First-principles data

Compound, Space group, System, Functional, Remark, Result
intermetallic Mn2FeAl3, P4/mmm, "(101) face, 5.4 Å thin film", DFT (PBEsol), -, mean nearest-neighbour distance 2.516 Å; film thickness t from the outermost nuclear positions 4.872 Å; shortest interatomic contact 2.469 Å
intermetallic Ir2Co, C2/m, "(100) face, 14.0 Å thin film", DFT (r2SCAN), -, mean nearest-neighbour distance 2.551 Å; film thickness t from the outermost nuclear positions 12.75 Å; shortest interatomic contact 2.508 Å
intermetallic SrNi2In2, -, "(001) thin film, slab thickness of about 10 Å, indexed in the ordered cell, In atoms nearest the surface replaced with Al", DFT (PBEsol), -, mean nearest-neighbour distance 2.492 Å; vertical distance between the top and bottom atoms 8.144 Å; nearest-neighbour distance from a substitution site to the rest of the slab 2.332 Å
chromium manganese carbide (CrMn2C), Cmcm, "(110) face, 10.1 Å thin film", DFT (PBEsol), doubtful, mean nearest-neighbour distance 2.006 Å; film thickness t from the outermost nuclear positions 9.752 Å; shortest interatomic contact 1.963 Å
intermetallic SrMgAg, P4/nmm, "(100) face, 11.3 Å thin film", DFT (r2SCAN), -, mean nearest-neighbour distance 3.005 Å; film thickness t from the outermost nuclear positions 9.157 Å; shortest interatomic contact 2.797 Å
intermetallic BaSc4Al5, P4/mmm, "(110) face, 9.8 Å thin film", DFT (r2SCAN), -, mean nearest-neighbour distance 2.963 Å; film thickness t from the outermost nuclear positions 8.864 Å; shortest interatomic contact 2.876 Å
AlBAs2, R3m, "(11-20) surface, 5.5 Å film", DFT (r2SCAN), -, mean nearest-neighbour distance 2.137 Å; film thickness t from the outermost nuclear positions 4.636 Å; shortest interatomic contact 1.719 Å
intermetallic Sc2Hf2Co3, R-3m, "(10-11) face, 11.2 Å thin film", DFT (r2SCAN), -, mean nearest-neighbour distance 2.545 Å; film thickness t from the outermost nuclear positions 10.22 Å; shortest interatomic contact 2.477 Å